## trigonal TiPbS2Se2 (space group P3m1)
LDA results
DOS within ~0.4 eV of E_F: 0.438 states/eV per atom

## orthorhombic CuSn4 (space group Ccce), (010) face, 18.1 Å film
PBE results
work function φ: 4.00 eV

## Al3InN4 (space group Pm-3m), C substituting for N (next to 6 Al), 12.5% C
LDA results
a: 4.239 Å
⟨d⟩ from the doped site to its 6 NNs: 2.102 Å
ΔV_atom/V_atom: 1.098 %

## Na2PtO3 (space group Fddd), Al substituting for Pt, 1 in 4
PBE results
remark: doubtful
net spin magnetisation per cell: 0.956 μB

## Ag, (111) face, 7.0 Å film
PBE+D3(BJ) results
E_surf: 1.30 J/m²
measured: Ag (Fm-3m): mean surface energy 1.1 J/m² (solid-vapour, at the melting point)

## orthorhombic Ag3NbTe2S2 (space group Cmm2)
PBE results
cell volume per atom: 30.5 Å3/atom

## TaNbAs2 (space group Imm2), (010) surface, 6.9 Å film
PBEsol results
mean nearest-neighbour distance: 2.543 Å
slab thickness between the outermost nuclei: 5.573 Å
minimum atomic pair distance r_min: 2.461 Å

## rhombohedral LiVOS (space group R3m), (11-20) face, 5.9 Å film
PBEsol results
remark: doubtful: the cells may differ in a second way, such as a distortion that only some of them made, so their differences needn't come from the stated change
E_surf: 0.49 J/m²

## orthorhombic InGaAsSb (space group Pmm2), (100) face, 6.6 Å film
PBE results
E_vac − E_CBM: 4.47 eV

## rhombohedral ordered W0.8Mo0.2 (space group R-3m), (0001) face, 18.2 Å film
PBE results
theoretical energy band gap: 0.00 eV

## orthorhombic ThGe2 (space group Cmmm), (100) face, 8.0 Å film
r2SCAN results
work function φ: 4.09 eV

## trigonal WSSe (space group P-3m1), atomically thin sheet, 3 layers
rev-vdW-DF2 results
remark: doubtful
ionization potential (IP): 5.47 eV

## rhombohedral ordered Ga0.25Al0.75Sb (space group R3m), (11-20) face, 4.4 Å film
BLYP+D3 results
theoretical energy band gap: 1.45 eV

## hexagonal NbSnS2 (space group P6_3/mmc), substitutional As on the Sn site (As_Sn), 1 in 8
revTPSS results
DOS within ~0.4 eV of E_F: 0.315 states/eV per atom

## anti-CdI2-type Ti2O (space group P-3m1)
LDA results
remark: doubtful: it includes the strain energy of another functional's geometry
formation energy from the elements: -2.11 eV per atom

## rhombohedral Fe3Co2 (space group R-3m), (0001) face, 8.2 Å film
SevenNet-0 (machine-learned potential) results
E_surf: 2.24 J/m²

## tetragonal SrAg2Si2 (space group I4/mmm), (100) face, 8.8 Å film
SevenNet-0 (machine-learned potential) results
E_surf: 0.70 J/m²

## tetragonal Sr2HfZrO6 (space group I4/m)
LDA results
remark: doubtful
directional harmonic mean hole mass ⟨1/m_h*⟩⁻¹: 2.381 m_0

## rutile-type SiO2, (110) face, 14.7 Å film
r2SCAN results
E_vac − E_CBM: 3.44 eV
measured: SiO2 (phase not stated): electron affinity 0.9 eV

## TaNbO5 (space group Pmc21), N substituting for O (next to 1 Nb and 2 Ta), 1 in 20
HSE06@PBE results
remark: doubtful
theoretical largest gap near E_F: 2.162 eV

## monoclinic In3Al2P2As3 (space group Cm), neutral vacant Al site (Va_Al) (site 2 of 2), 30-atom cell
HSEsol results
remark: doubtful: the moment doesn't fit the electron count, so bands are partly filled on this k-mesh
theoretical largest gap near E_F: 0.574 eV
theoretical occupied-unoccupied gap: 0.000 eV
net spin magnetisation per cell: 2 μB
largest local magnetic moment (spin contribution): 0.259 μB

## orthorhombic In3AlP3Sb (space group Amm2), neutral In antisite on the Sb site (In_Sb), 32-atom cell
LAK results
remark: doubtful: the moment doesn't fit the electron count, so bands are partly filled on this k-mesh
theoretical occupied-unoccupied gap: 0.000 eV

## rhombohedral MgSnAs2 (space group R3m), (11-20) face, 8.6 Å film
PBEsol results
ionization potential (IP): 5.13 eV

## Zr3Sn (space group Fm-3m)
PBEsol results
DOS within ~0.4 eV of E_F: 1.181 states/eV per atom

## w-BN (space group P6_3mc), (10-10) face, 6.6 Å film
PBE results
E_vac − E_CBM: 1.12 eV
measured: BN (cubic, F-43m): electron affinity -0.3 eV

## rhombohedral PtSiCSn (space group R3m), substitutional As on the Sn site (As_Sn) (3-fold site), 12.5% As
rev-vdW-DF2 results
a: 3.263 Å
cell parameter along the c axis: 41.80 Å
⟨d⟩ from the doped site to its 3 NNs: 1.963 Å
ΔV_atom/V_atom: -2.048 %

## tetragonal CaZnF4 (space group I4_1/a)
GLLB-SC results
theoretical minimum direct band gap: 9.368 eV

## RbBH4, (001)-oriented film, about 10 Å thick (on the ordered crystal's own axes)
PBE results
ionization potential (IP): 6.54 eV

## cubic perovskite CsMgF3, substitutional In on the Mg site (In_Mg), 25% In
rSCAN results
net spin magnetisation per cell: 1 μB
largest local magnetic moment (spin contribution): 0.359 μB

## tetragonal Cu2GaBS4 (space group I-4), (100) face, 5.1 Å film
PBE+D3(BJ) results
remark: doubtful: it includes the strain energy of another functional's geometry
E_surf: 1.09 J/m²

## tetragonal NaLiGa2Te4 (space group I-4)
PET-MAD-S 1.6 (machine-learned potential) results
isotropic shear modulus μ (Hill approximation): 10.29 GPa
Hill-averaged Young's modulus: 27.39 GPa
largest normal-mode wavenumber at the simulation cell's Brillouin-zone center: 261.9 1/cm
Hill-averaged Poisson ratio: 0.331
aggregate compressional wave velocity V_P: 3.049 km s⁻¹
S-wave velocity of the polycrystalline material: 1.534 km s⁻¹

## hexagonal Cu2Bi2Al2S3Cl8 (space group P6_3/m), substitutional Sn on the Bi site (Sn_Bi), 1 in 4
PET-OMat-S (machine-learned potential) results
remark: doubtful: it includes the strain energy of another functional's geometry
ΔE_sub: 0.04 eV